Computed values

Formula	Case	Theory	Remark	Result
rupture of the Si–N linkage of Si(NHSiH<sub>3</sub>)<sub>3</sub>-NH<sub>2</sub>, a molecular model of silicon nitride, by HF together with acetic acid in aqueous medium	3 further explicit waters, etchant at 1 mol/L, its parts already together, associative path	r2SCAN-D4/SMD//B3LYP-D4	this method missed its lab check	ΔG of the reactant complex vs. separated reactants (25 °C) -16.7 kJ mol⁻¹; G(TS1) − G(separated reactants) for Si–F formation at 25 °C 7.0 kJ mol⁻¹; ΔG(INT) vs. separated reactants (adduct, 25 °C) -48.9 kJ mol⁻¹; ΔG(isolated reactants → transition state 2) for cleavage of the Si–N bond at 25 °C -18.2 kJ mol⁻¹; Gibbs free energy change from the separated reactants to the product complex at 25 °C -74.1 kJ mol⁻¹
reaction Ge(SiH<sub>3</sub>)(OH)<sub>2</sub>-H + F⁻ (Ge-H cleavage, aqueous, SiGe cluster model)	3 further explicit waters, etchant at 1 mol/L, associative path	r2SCAN-D4/SMD//B3LYP-D4	this method missed its lab check	ΔG of the reactant complex vs. separated reactants (25 °C) 15.8 kJ mol⁻¹; G(TS1) − G(separated reactants) for Ge–F formation at 25 °C 39.0 kJ mol⁻¹; ΔG(INT1, adduct) at 25 °C relative to separated reactants 31.6 kJ mol⁻¹; second-intermediate free energy referenced to the free reactants (bond broken, entering group bonded to the centre, 25 °C) 112.5 kJ mol⁻¹; Gibbs free energy change from the separated reactants to the product complex at 25 °C -3.7 kJ mol⁻¹
SiON wet-etch step in which F⁻ cleaves the Si-O bond of the model cluster Si(OSiH<sub>3</sub>)<sub>2</sub>(NH<sub>2</sub>)-OSiH<sub>3</sub> in water	3 further explicit waters, etchant at 1 mol/L, associative path	ωB97M-V/C-PCM//B3LYP-D4	this method missed its lab check	ΔG of the reactant complex vs. separated reactants (25 °C) 46.0 kJ mol⁻¹; ΔG(INT) vs. separated reactants (adduct, 25 °C) 21.7 kJ mol⁻¹; ΔG(isolated reactants → transition state 2) for cleavage of the Si–O bond at 25 °C 73.9 kJ mol⁻¹; Gibbs free energy change from the separated reactants to the product complex at 25 °C 9.9 kJ mol⁻¹
aqueous oxidation of the Ge-Ge bond of GeH2(GeH3)-GeH3 (a cluster model of germanium) by H2O2 with H3O⁺	3 further explicit waters, etchant at 1 mol/L, its parts already together, one-step oxidation	r2SCAN-D4/SMD//B3LYP-D4	this method missed its lab check	ΔG of the reactant complex vs. separated reactants (25 °C) 20.5 kJ mol⁻¹; Gibbs energy of the transition state relative to the separated reactants (2 Ge-O bonds form, Ge-Ge breaks, O-O breaks and H transfer, 25 °C) 91.7 kJ/mol; Gibbs free energy change from the separated reactants to the product complex at 25 °C -340.6 kJ mol⁻¹
Zr–O bond cleavage in ZrF<sub>3</sub>-OZr(OH)<sub>3</sub> (a cluster model of ZrO<sub>2</sub>) by H<sub>3</sub>PO<sub>4</sub> in aqueous solution	3 further explicit waters, etchant at 1 mol/L, a path on which the metal first binds the new group	PBE0-D3(BJ)/SMD//B3LYP-D4	this method missed its lab check; includes the metal's uptake of water; the metal may hold too few waters; forms with a further bridge, which can be much lower, were left out	ΔG of the reactant complex vs. separated reactants (25 °C) -78.4 kJ mol⁻¹; G(TS1) − G(separated reactants) for Zr–O formation at 25 °C -57.5 kJ mol⁻¹; Gibbs free energy at 25 °C of intermediate Int1 (after the metal binds a new ligand other than water, before bond cleavage) referenced to the infinitely separated reactants -108.5 kJ mol⁻¹; relative Gibbs energy of TS2 (2 H transfers, 25 °C, separated reactants = 0) -79.3 kJ mol⁻¹; relative Gibbs energy ΔG of INT2 (bond uncleaved, incoming non-water group bound to the metal, 25 °C, separated reactants as zero) -108.7 kJ mol⁻¹; G<sub>rel</sub> of the 3rd TS (Zr-O bond-forming step, T = 25 °C, zero at separated reactants) -81.1 kJ mol⁻¹
the aqueous cleavage of the Si-O bond of Si(OSiH3)2(CH3)-OSiH3 (a cluster model of a low-k organosilicate) by NH2O⁻	3 further explicit waters, etchant at 1 mol/L, associative path	PBE0-D3(BJ)/SMD//B3LYP-D4	this method missed its lab check	ΔG of the reactant complex vs. separated reactants (25 °C) 37.8 kJ mol⁻¹; G(TS1) − G(separated reactants) for Si–O formation at 25 °C 47.1 kJ mol⁻¹; ΔG(INT) vs. separated reactants (adduct, 25 °C) 16.2 kJ mol⁻¹; ΔG(isolated reactants → transition state 2) for cleavage of the Si–O bond at 25 °C 57.4 kJ mol⁻¹; Gibbs free energy change from the separated reactants to the product complex at 25 °C 14.8 kJ mol⁻¹
reaction of F⁻(aq) with the low-k SiOCH model cluster Si(CH<sub>3</sub>)<sub>2</sub>(OH)-OH that breaks the Si–O bond	3 further explicit waters, etchant at 1 mol/L, associative path	PBE0-D3(BJ)/SMD//B3LYP-D4	this method missed its lab check	ΔG of the reactant complex vs. separated reactants (25 °C) 20.6 kJ mol⁻¹; G(TS1) − G(separated reactants) for Si–F formation at 25 °C 84.8 kJ mol⁻¹; ΔG(INT) vs. separated reactants (adduct, 25 °C) 67.8 kJ mol⁻¹; ΔG(isolated reactants → transition state 2) for cleavage of the Si–O bond at 25 °C 96.7 kJ mol⁻¹; Gibbs free energy change from the separated reactants to the product complex at 25 °C 30.0 kJ mol⁻¹
water attack on the SiN_x model cluster Si(NH<sub>2</sub>)<sub>2</sub>F-NHSiH<sub>3</sub> in the aqueous phase with rupture of the Si–N bond	3 further explicit waters, in pure water, associative path	LC-ωPBE-D3(BJ)/SMD//B3LYP-D4	this method missed its lab check	ΔG of the reactant complex vs. separated reactants (25 °C) 18.1 kJ mol⁻¹; G(TS1) − G(separated reactants) for Si–O formation at 25 °C 44.0 kJ mol⁻¹; ΔG(INT1, adduct) at 25 °C relative to separated reactants 40.1 kJ mol⁻¹; relative Gibbs energy of TS2 (3 H transfers, 25 °C, separated reactants = 0) 58.6 kJ mol⁻¹; Gibbs energy ΔG of the 2nd intermediate (addition complex) relative to the infinitely separated reactants at 25 °C -27.1 kJ mol⁻¹; G<sub>rel</sub> of the 3rd TS (H transfer, T = 25 °C, zero at separated reactants) 23.0 kJ mol⁻¹
splitting of the Si–Si linkage in Si(OH)<sub>3</sub>-SiH<sub>3</sub> (a molecular model of silicon) by the combined action of HF and ethanoic acid in water	3 further explicit waters, etchant at 1 mol/L, its parts already together, associative path	PBE0-D3(BJ)/SMD//B3LYP-D4	this method missed its lab check	ΔG of the reactant complex vs. separated reactants (25 °C) 10.6 kJ mol⁻¹; G(TS1) − G(separated reactants) for Si–F formation at 25 °C 51.0 kJ mol⁻¹; ΔG(INT) vs. separated reactants (adduct, 25 °C) 39.1 kJ mol⁻¹; Gibbs energy ΔG of the second TS (silicon–silicon bond cleavage and hydrogen transfer) relative to the separate reactants at 25 °C 70.1 kJ mol⁻¹; Gibbs free energy change from the separated reactants to the product complex at 25 °C -100.5 kJ mol⁻¹
the aqueous cleavage of the Ge-O bond of Ge(OH)3-OSi(OH)3 (a cluster model of SiGe's oxide) by water	3 further explicit waters, in pure water, associative path	PBE0-D3(BJ)/SMD//B3LYP-D4	this method missed its lab check	ΔG of the reactant complex vs. separated reactants (25 °C) -0.8 kJ mol⁻¹; ΔG(INT1, adduct) at 25 °C relative to separated reactants 19.7 kJ mol⁻¹; Gibbs energy ΔG of the 2nd intermediate (addition complex) relative to the infinitely separated reactants at 25 °C 44.4 kJ mol⁻¹; Gibbs free energy change for forming the third intermediate (adduct) from the isolated reactants at 25 °C 38.0 kJ mol⁻¹; Gibbs free energy change from the separated reactants to the product complex at 25 °C 5.9 kJ mol⁻¹
oxidation of the Si-Si bond in the SiGe cluster model SiH(GeH<sub>3</sub>)(SiH<sub>3</sub>)-SiH<sub>3</sub> by aqueous H<sub>2</sub>O<sub>2</sub>	3 further explicit waters, etchant at 1 mol/L, multistep oxidation	LC-ωPBE-D3(BJ)/SMD//B3LYP-D4	this method missed its lab check	ΔG of the reactant complex vs. separated reactants (25 °C) 27.2 kJ mol⁻¹; G<sub>rel</sub> of the 1st TS (Si–O formation with 2-fold H transfer, 25 °C, separated reactants as reference) 108.7 kJ mol⁻¹; Gibbs energy of the uncleaved intermediate referenced to infinitely separated reactants at 25 °C 108.4 kJ mol⁻¹; free energy of the second transition state (Si–O bond forming, Si–Si and O–O bonds breaking, hydrogen transfer) with respect to the isolated reactants at 25 °C 153.5 kJ mol⁻¹; Gibbs free energy change from the separated reactants to the product complex at 25 °C -440.2 kJ mol⁻¹
the aqueous cleavage of the Si-O bond of Si(OH)3-OSi(OH)3 (a cluster model of SiO2) by acid hydrolysis with H3O⁺	2 further explicit waters, etchant at 1 mol/L, associative path	LC-ωPBE-D3(BJ)/SMD//B3LYP-D4	this method missed its lab check; probably too high, as the hydronium must stay beside the bond	ΔG of the reactant complex vs. separated reactants (25 °C) 21.3 kJ mol⁻¹; ΔG(INT) vs. separated reactants (adduct, 25 °C) 81.7 kJ mol⁻¹; relative Gibbs energy of TS2 (Si-O cleavage and H transfer, 25 °C, separated reactants = 0) 86.8 kJ mol⁻¹; Gibbs free energy change from the separated reactants to the product complex at 25 °C 42.7 kJ mol⁻¹
reaction in which aqueous F⁻ cleaves the Si-Cl bond of SiCl<sub>2</sub>(OH)-Cl	3 further explicit waters, etchant at 1 mol/L, associative path	PBE0-D3(BJ)/SMD//B3LYP-D4	this method missed its lab check	ΔG of the reactant complex vs. separated reactants (25 °C) 1.5 kJ mol⁻¹; G(TS1) − G(separated reactants) for Si–F formation at 25 °C 39.5 kJ mol⁻¹; ΔG(INT) vs. separated reactants (adduct, 25 °C) -28.8 kJ mol⁻¹; ΔG(isolated reactants → transition state 2) for cleavage of the Si–Cl bond at 25 °C -26.6 kJ mol⁻¹; Gibbs free energy change from the separated reactants to the product complex at 25 °C -58.7 kJ mol⁻¹
aqueous reaction Si(NHSiH<sub>3</sub>)<sub>2</sub>F-NHSiH<sub>3</sub> + NH<sub>2</sub>O⁻ (Si–N scission, SiN_x cluster model)	3 further explicit waters, etchant at 1 mol/L, associative path	PBE0-D3(BJ)/SMD//B3LYP-D4	this method missed its lab check	ΔG of the reactant complex vs. separated reactants (25 °C) 12.2 kJ mol⁻¹; ΔG(INT1, adduct) at 25 °C relative to separated reactants -12.8 kJ mol⁻¹; Gibbs energy ΔG of the 2nd intermediate (addition complex) relative to the infinitely separated reactants at 25 °C 30.6 kJ mol⁻¹; Gibbs free energy of TS3 (Si-N bond cleavage) relative to the separated reactants at 25 °C 44.6 kJ mol⁻¹; Gibbs free energy change from the separated reactants to the product complex at 25 °C -42.8 kJ mol⁻¹
the aqueous cleavage of the Y-O bond of YCl2(H2O)-OY(OH)2(H2O) (a cluster model of Y2O3) by water	3 further explicit waters, in pure water, hydrolysis	ωB97M-V/SMD//B3LYP-D4	this method missed its lab check; includes the metal's uptake of water; the metal may hold too few waters; forms with a further bridge, which can be much lower, were left out	ΔG of the reactant complex vs. separated reactants (25 °C) -89.1 kJ mol⁻¹; Gibbs energy of activation Δ‡G from separated reactants (yttrium–oxygen bond cleavage, T = 25 °C) -53.2 kJ mol⁻¹; Gibbs free energy change from the separated reactants to the product complex at 25 °C -71.8 kJ mol⁻¹
hydrolytic cleavage of the Si–N bond in water, aided by H<sub>3</sub>PO<sub>4</sub>, at a SiH-NH vertex of the otherwise H-capped Si<sub>4</sub>(NH)<sub>6</sub> cage used to model silicon nitride	3 further explicit waters, etchant at 1 mol/L, associative path	PBE0-D3(BJ)/SMD//B3LYP-D4	this method missed its lab check	ΔG of the reactant complex vs. separated reactants (25 °C) -14.8 kJ mol⁻¹; ΔG(INT) vs. separated reactants (adduct, 25 °C) -17.0 kJ mol⁻¹; Gibbs free energy change from the separated reactants to the product complex at 25 °C -126.3 kJ mol⁻¹
P-O bond-breaking step in PSG wet etching by aqueous OH⁻ (cluster model PO(OH)<sub>2</sub>-OSi(OH)<sub>3</sub>)	3 further explicit waters, etchant at 1 mol/L, direct path with no adduct	ωB97M-V/SMD//B3LYP-D4	this method missed its lab check	ΔG of the reactant complex vs. separated reactants (25 °C) -94.6 kJ mol⁻¹; Gibbs energy of the transition state relative to the separated reactants (P-O forms, P-O breaks and H transfer, 25 °C) 31.2 kJ/mol; Gibbs free energy change from the separated reactants to the product complex at 25 °C -91.3 kJ mol⁻¹
aqueous Ge-H scission on germanium (GeH(GeH<sub>3</sub>)<sub>2</sub>-H cluster) with F⁻ as the etching species	2 further explicit waters, etchant at 1 mol/L, direct path with no adduct	PBE0-D3(BJ)/SMD//B3LYP-D4	this method missed its lab check	ΔG of the reactant complex vs. separated reactants (25 °C) 29.3 kJ mol⁻¹; transition-state Gibbs energy with respect to the separated reactants at 25 °C (Ge-F bond forming, Ge-H bond breaking, hydrogen transfer) 159.8 kJ mol⁻¹; Gibbs free energy change from the separated reactants to the product complex at 25 °C 53.8 kJ mol⁻¹
Si-H bond cleavage in Si(GeH<sub>3</sub>)<sub>2</sub>F-H (SiGe cluster model) by aqueous HF<sub>2</sub>⁻	3 further explicit waters, etchant at 1 mol/L, associative path	LC-ωPBE-D3(BJ)/SMD//B3LYP-D4	this method missed its lab check	ΔG of the reactant complex vs. separated reactants (25 °C) 25.0 kJ mol⁻¹; ΔG(INT1, adduct) at 25 °C relative to separated reactants 17.7 kJ mol⁻¹; ΔG‡ of TS2 (Si–F bond making with H transfer, 25 °C) measured from the separated reactants 70.0 kJ mol⁻¹; Gibbs energy ΔG of the 2nd intermediate (addition complex) relative to the infinitely separated reactants at 25 °C 65.2 kJ mol⁻¹; Gibbs energy of the third transition state relative to the separated reactants (Si-H breaks and H transfer, 25 °C) 75.3 kJ/mol; Gibbs free energy change from the separated reactants to the product complex at 25 °C -76.9 kJ mol⁻¹
aqueous cleavage of the Si-O bond of Si(OH)3-OCH3 (a cluster model of deposited SiO2) by F⁻	3 further explicit waters, etchant at 1 mol/L, associative path	LC-ωPBE-D3(BJ)/SMD//B3LYP-D4	this method missed its lab check	ΔG of the reactant complex vs. separated reactants (25 °C) 15.2 kJ mol⁻¹; G(TS1) − G(separated reactants) for Si–F formation at 25 °C 48.1 kJ mol⁻¹; ΔG(INT) vs. separated reactants (adduct, 25 °C) 35.3 kJ mol⁻¹; ΔG‡ of TS2 (Si–O scission with 2 H transfers, 25 °C) measured from the separated reactants 78.9 kJ mol⁻¹; Gibbs free energy change from the separated reactants to the product complex at 25 °C 31.7 kJ mol⁻¹
aqueous cleavage of the In-O bond of In(OH)2(H2O)-OZn(OH)(H2O)2 (a cluster model of an oxide of In, Ga, Zn or Sn, such as IGZO or ITO) by HF	3 further explicit waters, etchant at 1 mol/L, a path on which the metal first binds the new group	ωB97M-V/C-PCM//B3LYP-D4	this method missed its lab check; includes the metal's uptake of water; the metal may hold too few waters; forms with a further bridge, which can be much lower, were left out	ΔG of the reactant complex vs. separated reactants (25 °C) -43.2 kJ mol⁻¹; G(TS1) − G(separated reactants) for In–F formation at 25 °C -0.8 kJ mol⁻¹; Gibbs free energy at 25 °C of intermediate Int1 (after the metal binds a new ligand other than water, before bond cleavage) referenced to the infinitely separated reactants -56.0 kJ mol⁻¹; relative Gibbs energy of TS2 (2 H transfers, 25 °C, separated reactants = 0) -11.6 kJ mol⁻¹; relative Gibbs energy ΔG of INT2 (bond uncleaved, incoming non-water group bound to the metal, 25 °C, separated reactants as zero) -18.9 kJ mol⁻¹; Gibbs free energy of TS3 (In-O bond cleavage) relative to the separated reactants at 25 °C -10.4 kJ mol⁻¹
In–O bond cleavage in In(OH)<sub>2</sub>(H<sub>2</sub>O)-OIn(OH)<sub>2</sub>(H<sub>2</sub>O) (a cluster model of In<sub>2</sub>O<sub>3</sub>) by HF in aqueous solution	3 further explicit waters, etchant at 1 mol/L, a path on which the metal first binds the new group	ωB97M-V/C-PCM//B3LYP-D4	this method missed its lab check; includes the metal's uptake of water; the metal may hold too few waters; forms with a further bridge, which can be much lower, were left out	ΔG of the reactant complex vs. separated reactants (25 °C) -75.0 kJ mol⁻¹; G(TS1) − G(separated reactants) for In–F formation at 25 °C -39.9 kJ mol⁻¹; relative free energy of the pre-cleavage intermediate carrying a new non-aqua ligand on the metal (25 °C, sum of isolated reactants set to zero) -113.1 kJ mol⁻¹; ΔG(isolated reactants → transition state 2) for cleavage of the In–O bond at 25 °C -42.8 kJ mol⁻¹; Gibbs free energy change from the separated reactants to the product complex at 25 °C -42.8 kJ mol⁻¹
reaction of F⁻(aq) with the low-k SiOCH model cluster Si(OSiH<sub>3</sub>)(OH)<sub>2</sub>-CH<sub>3</sub> that breaks the Si–C bond	3 further explicit waters, etchant at 1 mol/L, associative path	DLPNO-CCSD(T)/CBS//B3LYP-D4 plus ωB97M-V/SMD solvation	this method missed its lab check	ΔG of the reactant complex vs. separated reactants (25 °C) 25.0 kJ mol⁻¹; G(TS1) − G(separated reactants) for Si–F formation at 25 °C 63.6 kJ mol⁻¹; ΔG(INT) vs. separated reactants (adduct, 25 °C) 44.2 kJ mol⁻¹; Gibbs free energy of TS2 (Si–C bond cleavage with H transfer) relative to the separated reactants at 25 °C 166.1 kJ mol⁻¹; Gibbs free energy change from the separated reactants to the product complex at 25 °C -66.0 kJ mol⁻¹
aqueous cleavage of the Si-Si bond of SiH2-SiH2 in the ring SiH2(SiH2)3 (a cluster model of amorphous silicon) by HF	3 further explicit waters, etchant at 1 mol/L, associative path	PBE0-D3(BJ)/SMD//B3LYP-D4	this method missed its lab check	ΔG of the reactant complex vs. separated reactants (25 °C) 32.6 kJ mol⁻¹; G<sub>rel</sub> of the 1st TS (Si–F formation with 2-fold H transfer, 25 °C, separated reactants as reference) 71.6 kJ mol⁻¹; ΔG(INT1, adduct) at 25 °C relative to separated reactants 65.7 kJ mol⁻¹; ΔG‡ of TS2 (Si–Si scission, 25 °C) measured from the separated reactants 73.3 kJ mol⁻¹; second-intermediate free energy referenced to the free reactants (bond broken, entering group bonded to the centre, 25 °C) 60.7 kJ mol⁻¹; Gibbs free energy of TS3 (2 H transfers) relative to the separated reactants at 25 °C 60.8 kJ mol⁻¹